{"compound": "F6MgSi", "space_group": "R-3, No. 148", "system": "(01-12) surface plane", "method": "r²SCAN+rVV10", "surface energy σ [J m⁻²]": 0.63}